| Compound | Space group | Case | Functional | Formation energy [eV] |
|---|---|---|---|---|
| Ni2FeSbO6 | R3 | neutral vacancy on the iron sublattice, Fe-rich chemical potentials | r2SCAN+U | 7.62 |